Simulation summary

Compound	Space group	System	Functional	Remark	Result
Sc3Zn4Al2	C2/m	(010) surface, 4.3 Å film	hybrid DFT (HSE06)	doubtful: the cells may differ in a second way, such as a distortion that only some of them made, so their differences needn't come from the stated change	D(E) averaged from about 0.2 eV below to about 0.2 eV above EF 0.563 states/eV per atom
Y3AuZn2	P4/mmm	(110) surface, 7.5 Å film	DFT-PBEsol	-	D(E) averaged from about 0.2 eV below to about 0.2 eV above EF 0.987 states/eV per atom
orthorhombic MnCo3Ga2	Cmmm	(010) face, t_film = 17.8 Å	hybrid DFT (HSE06)	doubtful: the cells may be in different spin or electronic states, so their differences needn't come from the stated change	D(E) averaged from about 0.2 eV below to about 0.2 eV above EF 0.273 states/eV per atom; spin polarisation of the electronic states near the Fermi level 1.30 %
orthorhombic Mg8Au3Sn2	Cmmm	(010) face, t_film = 20.5 Å	DFT (r2SCAN)	-	D(E) averaged from about 0.2 eV below to about 0.2 eV above EF 0.409 states/eV per atom
V8Co	I4/mmm	-	hybrid DFT (HSE06)	-	D(E) averaged from about 0.2 eV below to about 0.2 eV above EF 0.730 states/eV per atom
TiMo	Pmmn	(010) surface, 7.9 Å film	v2-sregTM	-	D(E) averaged from about 0.2 eV below to about 0.2 eV above EF 1.111 states/eV per atom
Ca6Pt5Ag	-	(010)-oriented film, ~7 Å thick ({110} of the parent cubic lattice), outermost Ca replaced by Sr	MVS	doubtful	D(E) averaged from about 0.2 eV below to about 0.2 eV above EF 0.209 states/eV per atom
trigonal CaCu2As2	P-3m1	(11-20) face, t_film = 6.0 Å	hybrid DFT (HSE06)	-	D(E) averaged from about 0.2 eV below to about 0.2 eV above EF 0.470 states/eV per atom
rhombohedral BaPb3	R-3m	(0001) face, t_film = 22.9 Å	rev-vdW-DF2	-	D(E) averaged from about 0.2 eV below to about 0.2 eV above EF 0.501 states/eV per atom
hexagonal MnCuGa	P-62m	(10-10) face, t_film = 20.1 Å	hybrid DFT (HSE06)	-	D(E) averaged from about 0.2 eV below to about 0.2 eV above EF 0.283 states/eV per atom; spin polarisation of the electronic states near the Fermi level -21.76 %; largest single-site spin moment (m_max) 4.320 μ_B
TaIr	P4/mmm	(110) surface, 10.1 Å film	hybrid DFT (HSE06)	-	D(E) averaged from about 0.2 eV below to about 0.2 eV above EF 0.844 states/eV per atom
hexagonal RhNiP	P-62m	-	DFT-PBEsol	-	D(E) averaged from about 0.2 eV below to about 0.2 eV above EF 0.477 states/eV per atom
Sr2AgGe2	C2/m	-	hybrid DFT (HSE06)	-	D(E) averaged from about 0.2 eV below to about 0.2 eV above EF 0.336 states/eV per atom
TiSbSe4	C2/m	sheet, 3 layers	HSE06+D3(BJ)	-	D(E) averaged from about 0.2 eV below to about 0.2 eV above EF 0.281 states/eV per atom
hexagonal TaV2	P6_3/mmc	(10-10) face, t_film = 13.1 Å	hybrid DFT (HSE06)	-	D(E) averaged from about 0.2 eV below to about 0.2 eV above EF 0.515 states/eV per atom
trigonal CaLaPd2As2	P-3m1	-	hybrid DFT (HSE06)	-	D(E) averaged from about 0.2 eV below to about 0.2 eV above EF 0.211 states/eV per atom
TiAs2-type HfSb2	-	(010) face, t_film = 11.2 Å	SG4	doubtful	D(E) averaged from about 0.2 eV below to about 0.2 eV above EF 0.458 states/eV per atom
trigonal RhCo3Pt2	P-3m1	(10-10) face, t_film = 4.6 Å	DFT-PBEsol	-	D(E) averaged from about 0.2 eV below to about 0.2 eV above EF 1.276 states/eV per atom; spin polarisation of the electronic states near the Fermi level -57.55 %; largest single-site spin moment (m_max) 2.060 μ_B
tetragonal PdAuIn4	P4/mmm	(101) face, t_film = 11.1 Å	DFT (r2SCAN)	-	D(E) averaged from about 0.2 eV below to about 0.2 eV above EF 0.457 states/eV per atom
rhombohedral La2IrAg	R-3m	(11-20) face, t_film = 4.2 Å	vdW-DF-cx	-	D(E) averaged from about 0.2 eV below to about 0.2 eV above EF 0.638 states/eV per atom
rhombohedral CoCu2Al4	R-3m	(11-20) face, t_film = 5.5 Å	r²SCAN+rVV10	-	D(E) averaged from about 0.2 eV below to about 0.2 eV above EF 0.350 states/eV per atom; largest single-site spin moment (m_max) 1.721 μ_B
tetragonal Ca4PdAg	P4/mcc	(101) face, t_film = 9.5 Å	DFT (r2SCAN)	-	D(E) averaged from about 0.2 eV below to about 0.2 eV above EF 0.655 states/eV per atom
rhombohedral IrRh2Pt	R-3m	(11-20) face, t_film = 4.1 Å	r²SCAN+SOC	-	D(E) averaged from about 0.2 eV below to about 0.2 eV above EF 1.927 states/eV per atom
Ca2Au2Al	-	(100)-oriented film, thickness ≈ 15 Å, indices referred to the ordered cell, Cu substituted for the outermost Au	DFT (r2SCAN)	-	D(E) averaged from about 0.2 eV below to about 0.2 eV above EF 0.486 states/eV per atom
trigonal Pt7Pd2	P-31m	(0001) face, t_film = 20.3 Å	r²SCAN+rVV10	-	D(E) averaged from about 0.2 eV below to about 0.2 eV above EF 1.848 states/eV per atom
orthorhombic GeSiC2	Ama2	(100) face, t_film = 10.6 Å	DFT (r2SCAN)	-	D(E) averaged from about 0.2 eV below to about 0.2 eV above EF 0.233 states/eV per atom
La6In2N	-	(111)-oriented film, thickness ≈ 12 Å, indices referred to the ordered cell, Ga substituted for the outermost In	mTASK	-	D(E) averaged from about 0.2 eV below to about 0.2 eV above EF 0.778 states/eV per atom
orthorhombic Hf3MnN	Cmcm	(110) face, t_film = 6.2 Å	DFT (r2SCAN)	doubtful	D(E) averaged from about 0.2 eV below to about 0.2 eV above EF 0.575 states/eV per atom; spin polarisation of the electronic states near the Fermi level 4.71 %; largest single-site spin moment (m_max) 3.973 μ_B
V3CrMn	Cmcm	(001) surface, 8.1 Å film	DFT (LDA)	-	D(E) averaged from about 0.2 eV below to about 0.2 eV above EF 0.949 states/eV per atom
MgRh2	-	(10-10)-oriented film, approximately 13 Å thick, with Cd on the outermost Mg sites	DFT (r2SCAN)	-	D(E) averaged from about 0.2 eV below to about 0.2 eV above EF 0.819 states/eV per atom
orthorhombic BaAuGe2	Cmcm	(001) face, t_film = 4.5 Å	DFT (r2SCAN)	doubtful	D(E) averaged from about 0.2 eV below to about 0.2 eV above EF 0.596 states/eV per atom
V8Pt	-	(101) film, about 11 Å thick ({310} on the underlying cubic axes)	LDA (VWN)	-	D(E) averaged from about 0.2 eV below to about 0.2 eV above EF 1.124 states/eV per atom